Computed values

Calculations on N7Zr8 in C2/m, #12 with a calculation of the electrons' pair interaction (RPA screening on LDA's bands, with Morel-Anderson retardation) yield a Coulomb repulsion μ* for phonons of 25 meV of 0.08.
With a calculation of the electrons' pair interaction (RPA screening on LDA's bands, with Morel-Anderson retardation), we obtain for ScZr in P-6m2 a Coulomb repulsion μ* for phonons of 25 meV of 0.16.